Computed values

When BaSbO2Cl (Cmcm, No. 63) is calculated with r²SCAN, the Ba-site Vzz is 0.64 ×10²¹ V/m², the (Vxx − Vyy)/Vzz at the Ba site is 0.84, the unsigned quadrupole coupling constant (QCC) of Ba is 3.68 MHz, the highest-frequency Ba NQR line is 2.04 MHz, the Sb-site Vzz is -30.2 ×10²¹ V/m² and the (Vxx − Vyy)/Vzz at the Sb site is 0.27.
We ran r²SCAN+rVV10 on La2Ga2Te (R-3m, No. 166) and found that its La-site Vzz is 1.79 ×10²¹ V/m², its (Vxx − Vyy)/Vzz at the La site is 0.00, its unsigned quadrupole coupling constant (QCC) of La is 8.91 MHz, its highest-frequency La NQR line is 1.91 MHz, its Ga-site Vzz is -1.87 ×10²¹ V/m² and its (Vxx − Vyy)/Vzz at the Ga site is 0.00.
We ran r²SCAN+U+rVV10 on KBiMn2Cl8 (P-1) and found that its K-site Vzz is -1.55 ×10²¹ V/m², its (Vxx − Vyy)/Vzz at the K site is 0.67, its unsigned quadrupole coupling constant (QCC) of K is 2.26 MHz, its highest-frequency K NQR line is 1.21 MHz, its Bi-site Vzz is -4.23 ×10²¹ V/m² and its (Vxx − Vyy)/Vzz at the Bi site is 0.57.
We ran r²SCAN on V4Fe4Ir5 (I4/m, No. 87) and found that its V-site Vzz is -1.74 ×10²¹ V/m², its (Vxx − Vyy)/Vzz at the V site is 0.55, its unsigned quadrupole coupling constant (QCC) of V is 2.18 MHz, its highest-frequency V NQR line is 0.453 MHz, its Fe-site Vzz is 3.19 ×10²¹ V/m² and its (Vxx − Vyy)/Vzz at the Fe site is 0.36.
We ran r²SCAN+rVV10 on Th3BSe2 (C2/m, No. 12) and found that its B-site Vzz is 0.15 ×10²¹ V/m², its (Vxx − Vyy)/Vzz at the B site is 0.05, its unsigned quadrupole coupling constant (QCC) of B is 0.148 MHz and its highest-frequency B NQR line is 0.074 MHz.
When Y2NiZnC (P4/mmm, No. 123) is calculated with r²SCAN, the Y-site Vzz is -15.5 ×10²¹ V/m², the (Vxx − Vyy)/Vzz at the Y site is 0.25, the Ni-site Vzz is -5.19 ×10²¹ V/m², the (Vxx − Vyy)/Vzz at the Ni site is 0.00, the unsigned quadrupole coupling constant (QCC) of Ni is 20.3 MHz and the highest-frequency Ni NQR line is 10.2 MHz.
We ran r²SCAN on vanadyl trifluoride (VOF3) (P41, No. 76) and found that its V-site Vzz is -3.83 ×10²¹ V/m², its (Vxx − Vyy)/Vzz at the V site is 0.73, its unsigned quadrupole coupling constant (QCC) of V is 4.81 MHz, its highest-frequency V NQR line is 0.972 MHz, its O-site Vzz is -2.22 ×10²¹ V/m² and its (Vxx − Vyy)/Vzz at the O site is 0.84.
When Ti3Pd3GeSi2 (P-62m, No. 189) is calculated with r²SCAN, the Si-site Vzz is -0.22 ×10²¹ V/m² and the (Vxx − Vyy)/Vzz at the Si site is 0.00.
When FeCoGa2 (P4/mmm, No. 123) is calculated with r²SCAN, the Ga-site Vzz is 1.00 ×10²¹ V/m², the (Vxx − Vyy)/Vzz at the Ga site is 0.88, the unsigned quadrupole coupling constant (QCC) of Ga is 4.15 MHz and the highest-frequency Ga NQR line is 2.33 MHz.
We ran r²SCAN+rVV10 on RaAs3 (C2/m, No. 12) and found that its Ra-site Vzz is -10.0 ×10²¹ V/m² and its (Vxx − Vyy)/Vzz at the Ra site is 0.23.
When CsRbAgP (P21/m) is calculated with r²SCAN+rVV10, the Cs-site Vzz is -7.87 ×10²¹ V/m², the (Vxx − Vyy)/Vzz at the Cs site is 0.38, the unsigned quadrupole coupling constant (QCC) of Cs is 0.653 MHz, the highest-frequency Cs NQR line is 0.138 MHz, the Rb-site Vzz is -2.81 ×10²¹ V/m² and the (Vxx − Vyy)/Vzz at the Rb site is 0.31.
When ordered Cs0.25K0.25Na0.5Li3SiO4 (I4/m, No. 87) is calculated with r²SCAN, the Cs-site Vzz is 0.26 ×10²¹ V/m², the (Vxx − Vyy)/Vzz at the Cs site is 0.00, the unsigned quadrupole coupling constant (QCC) of Cs is 0.022 MHz, the highest-frequency Cs NQR line is 0.005 MHz, the K-site Vzz is 2.27 ×10²¹ V/m² and the (Vxx − Vyy)/Vzz at the K site is 0.00.
We ran r²SCAN on TlBa2SbO6 (Fm-3m, No. 225) and found that its Tl-site Vzz is 0.00 ×10²¹ V/m², its Ba-site Vzz is 0.00 ×10²¹ V/m², its Sb-site Vzz is 0.00 ×10²¹ V/m², its O-site Vzz is 12.0 ×10²¹ V/m², its (Vxx − Vyy)/Vzz at the O site is 0.00 and its unsigned quadrupole coupling constant (QCC) of O is 7.42 MHz.
When Ba3Zn4In2 (C2/m, No. 12) is calculated with r²SCAN, the In-site Vzz is 7.58 ×10²¹ V/m², the (Vxx − Vyy)/Vzz at the In site is 1, the unsigned quadrupole coupling constant (QCC) of In is 142 MHz and the highest-frequency In NQR line is 21.6 MHz.
We ran r²SCAN on TiCrGaC (P-3m1, No. 164) and found that its Ti-site Vzz is 2.20 ×10²¹ V/m², its (Vxx − Vyy)/Vzz at the Ti site is 0.00, its unsigned quadrupole coupling constant (QCC) of Ti is 13.1 MHz, its highest-frequency Ti NQR line is 2.81 MHz, its Cr-site Vzz is 1.30 ×10²¹ V/m² and its (Vxx − Vyy)/Vzz at the Cr site is 0.00.
We ran r²SCAN on PrRhC2 (Amm2, No. 38) and found that its Rh-site Vzz is 20.6 ×10²¹ V/m², its (Vxx − Vyy)/Vzz at the Rh site is 0.07, its C-site Vzz is -3.72 ×10²¹ V/m² and its (Vxx − Vyy)/Vzz at the C site is 0.50.